DFT results

Crystal	System	Functional	Remark	log10 of the relative uptake rate on Cu(111) versus HfO₂ at 150 °C	log10 of the relative uptake rate on Cu(111) versus HfO₂ at 250 °C
bare Cu(111) versus amorphous HfO2 with 6.7 OH per nm²	initial uptake of methoxo(methyl)bis(methylcyclopentadienyl)hafnium after the inhibitor butanethiol (100 Pa; a layer with a one-molecule gap in each cell wherever it stays), precursor at 10 Pa	transition-state theory on rev-vdW-DF2//r2SCAN+rVV10 (no better than guessing on published processes)	this method missed its lab check on sticking probabilities; first steps on ideal surfaces, not a film's selectivity; one patch of a glass that a learned potential made; this approach missed its lab check on selectivity; uptake on Cu(111) is rough; uptake on HfO2 may be too low	-31.4	-25.8